* diamond cubic silicon in Fd3̄m, sulfur–vacancy pair (SSi–VSi), charge -1, spin 1/2, about Cs symmetry, nucleus: Si with 4 Si at 2.36 to 2.37 Å, 4.06 Å from the atom with the most spin, mean of 2 alike: PBEsol on HSE06 geometries (remark: not a gapped ground state in this method; sensitive to the k-mesh; rough, as it's sensitive to the k-mesh; the isotropic part lacks core polarization) ²⁹Si a_iso -10.2 MHz, A_dip(²⁹Si) (A∥ = A_iso + 2A_dip) -1.05 MHz